DFT results

At the RPBE//rev-vdW-DF2 level, the decomposition of surface-bound HCOOH to surface-bound HCOO and H on Mo(110) with 1.8 coadsorbed CH₂CHCHCH₂ per nm² (lateral cell area: 1.12 nm²) (remark: the layer has a lower arrangement that the search missed; any barrier to entering the layer is left out) shows a transition-state level on the energy profile, with the gas-phase reactant as zero of 0.01 eV. At the r2SCAN+rVV10//rev-vdW-DF2 level, CH₃CH₂I* → C₂H₅* + I* on Ru(0001) with 3.1 nm⁻² of preadsorbed N,N'-dimethylacetamidinate (1.59 nm² cell, Me-amd: N,N'-dimethylacetamidinate) (remark: the same calculation in rev-vdW-DF2 missed its lab check on clean surfaces' barriers; any barrier to entering the layer is left out) shows a transition-state level on the energy profile, with the gas-phase reactant as zero of -0.56 eV. According to optB88-vdW//rev-vdW-DF2, the decomposition of N₂H₄* into NH₂NH* and H* over Ir(211) with MeCp preadsorbed at 1.6 × 10¹⁴ cm⁻² (lateral cell area: 1.82 nm²) (remark: the same calculation in rev-vdW-DF2 missed its lab check on clean surfaces' barriers; any barrier to entering the layer is left out) has a transition-state level on the energy profile, with the gas-phase reactant as zero of -0.99 eV. At the r2SCAN+rVV10//rev-vdW-DF2 level, the surface step chd* → cyclo[CH₂CHCHCHCHCH]* + H* on the Rh(111) surface carrying 7.9 preadsorbed CO per nm² (1.01 nm² cell, chd: 1,3-cyclohexadiene) (remark: the same calculation in rev-vdW-DF2 missed its lab check on clean surfaces' barriers; any barrier to entering the layer is left out; the slab's lower magnetic state isn't used) shows a transition-state level on the energy profile, with the gas-phase reactant as zero of -2.09 eV.